DFT results

Compound & Space group & Theory & Remark & V/N [Å^3/atom] \\
\hline
orthorhombic ZnLiCa2Ba2 & Amm2 & DFT (LDA) & doubtful: it relaxed to a cell whose proportions differ from the given one's by over 8% & 32.9 \\